A Zn atom (neighbours O at 1.91, 1.93, 2.07 and 2.08 Å; nearest metal Ga at 2.81 Å; 3.98 Å from the defect) at interstitial H (charge 0; as H on metal; nearest metals Zn at 1.7 Å, In at 2.4 Å, Zn at 2.7 Å, Zn at 3.0 Å and Zn at 3.8 Å) in low-density a-InGaZnO4 model with ρ = 5.53 g·cm⁻³ was studied in r2SCAN meta-GGA (remark: a learned potential made the glass; the structure isn't a minimum in HSE06; the isotropic part lacks core polarization; this form is never the stable one in HSE06), where its isotropic part of the ⁶⁷Zn hyperfine interaction equals 9.4 MHz, its ⁶⁷Zn hyperfine tensor eigenvalue closest to zero equals 7.4 MHz, its ⁶⁷Zn hyperfine coupling Ayy (intermediate-magnitude principal value) equals 9.0 MHz and its ⁶⁷Zn hyperfine principal value (largest in magnitude) equals 11.9 MHz.